Simulation summary

At the DFT (LDA) level, AgRu₂ in I4/mcm, No. 140 shows an E_f of 0.97 eV atom⁻¹.

According to DFT-r2SCAN, Na₂Ni₂PdSe₄ in C2/m, No. 12 has an E_f of -0.64 eV atom⁻¹.